Computed values

crystal	space group	case	method	remark	result
monoclinic HfO2	P21/c	Ba on Hf's site next to Si on Hf's site	DFT-HSE06	the host may rearrange around Ba_Hf–Si_Hf(+1); a lower state of Ba_Hf–Si_Hf(+1) may be missing; the host may rearrange around Ba_Hf(+1); a lower state of Ba_Hf(+1) may be missing	pair binding energy (positive means attraction) for (Ba_Hf-Si_Hf)⁺ formed from Ba_Hf⁺ + Si_Hf⁰ 2.05 eV
monoclinic ZrO2	P21/c	F on O's site next to Hf on Zr's site	DFT-HSE06	-	pair binding energy (positive means attraction) for (F_O-Hf_Zr)⁺ formed from F_O⁺ + Hf_Zr⁰ 0.00 eV; pair binding energy (positive means attraction) for (F_O-Hf_Zr)⁰ formed from F_O⁰ + Hf_Zr⁰ -0.02 eV
quartz (SiO2)	No. 154	C-F pair (C_Si–F_O)	DFT-HSE06	some electrons of C_Si(-2) may be the host's own; the host may rearrange around C_Si(-2)	pair binding energy (positive means attraction) for n-type limit, EF = Ec 0.60 eV